Q: What does DFT-r2SCAN give for Ca2CuSi [Amm2, no. 38]?
A: The electronic density of states at the Fermi level N(E_F) is 0.47 per eV per atom.

Q: What does r2SCAN+rVV10 give for YPSe2S2 [P-1]?
A: The mean Bader charge on yttrium atoms is 1.99 e, the mean Bader charge on phosphorus atoms is 1.09 e, the mean Bader charge on selenium atoms is -0.65 e and the mean Bader charge on sulfur atoms is -0.89 e.

Q: What does r2SCAN+rVV10 shifted to the HSE06 gap give for RbAuInCl6 [C2, no. 5]?
A: The static index of refraction (electronic only) is 1.80, the electronic dielectric constant is 3.25, the index of refraction n for 589 nm light is 1.83, the long-wavelength birefringence is 0.176, the optical anisotropy Δn (589 nm) is 0.158 and the lowest photon energy with direct absorption coefficient α_dir ≥ 1 μm⁻¹ is 1.85 eV.

Q: What does r2SCAN+U give for MnHfV2O6 [P1, no. 1]?
A: The effective mass of holes at 20° to the ac-plane normal is 3.7 m_0, the hole eff. mass (2° from [10−1]) is 7.5 m_0 and the hole eff. mass (11° from [1−11]) is 10 m_0.